DFT results

At the r2SCAN meta-GGA level, an O atom (bonded to 3 Ga at 1.85 to 1.91 Å) (the lower in coupling of 2 such) in amorphous GaZnO_x (Ga/Zn = 5/1) (defect-free, quenched sample 5) (remark: such values missed their lab check; a learned potential made the glass) shows a quadrupole coupling C_Q of ¹⁷O of 5.70 MHz and a field-gradient asymmetry η of 0.33.
According to HSE06 (partly with r2SCAN force constants) + T-matrix, Ni on In's site in bixbyite In2O3 [Ia-3] (S6-symmetric In site, charge -1, 2 unpaired electrons) (remark: not checked against measurements; the defect's scattering is probably a little low; a charged defect's resonance can depend on the cell's size; leaves out scattering by the defect's spin or reorientation) has a lowest resonant phonon-scattering frequency (sharp or broad, from the scattering phase shifts) of 4.8 THz.
At the r2SCAN + T-matrix and Boltzmann transport level, a substitutional P impurity at the O site (PO) in ZnInGaO4 (indium gallium zinc oxide) [R3m] (ordered model, (3 Ga + 1 Zn)-coordinated O site, charge +1, P relaxed off the site, no free-carrier scattering, averaged over directions) (remark: this method missed its lab check on dopants that give free carriers; the defect's scattering is probably a little low; the real, disordered material conducts heat much less well) shows a threshold defect concentration (lowering the lattice thermal conductivity at 300 K by 50%) of 5e+20 cm⁻³.
According to HSE06 hybrid DFT, a pair made of a substitutional Mg impurity at the Al site and a substitutional Zn impurity at the Al site (MgAl–ZnAl) in 2H-aluminum nitride (charge +1, spin 3/2, about C1 symmetry, nucleus: Al with 4 N at 1.87 to 1.91 Å, 1.91 Å from the atom with the most spin) (remark: the ground state is unsure) has a quadrupole coupling eQVzz/h of ²⁷Al of 5.43 MHz, a field-gradient asymmetry η of 0.29, a net spin on the atom (in its Voronoi cell) of -0.003 electrons, a net s spin on the atom (in its PAW sphere) of -0.003 electrons, a net p spin on the atom (in its PAW sphere) of -0.004 electrons and a net d spin on the atom (in its PAW sphere) of 0.004 electrons.